First-principles data

1. tetragonal HfO2(101) on orthorhombic InS(101): r2SCAN+rVV10 work of interfacial separation 0.88 J/m², shortest interatomic distance across the interface 2.23 Å, dipole-induced potential shift at the interface -0.34 eV
2. bcc Mo(111) on cubic PrB6(111): r2SCAN+rVV10 work of interfacial separation 2.92 J/m², shortest interatomic distance across the interface 2.04 Å, contact potential difference Φ(Mo) − Φ(PrB6) -0.05 eV
3. Al in place of Si at the interface of Ti(0001) on 4H-SiC(0001), 3.05×10¹⁴ per cm²: HSE (remark: a lone dopant may differ; an idealized interface; the same calculation in r2SCAN failed its lab check on Si and Ge) change in the conduction-band Schottky barrier with dopant segregation (doped − undoped) 1.29 eV
4. hexagonal WN(0001) on hexagonal MoTe2(0001): r2SCAN+rVV10 (remark: this method failed a lab check: work of separation) work of interfacial separation 1.58 J/m²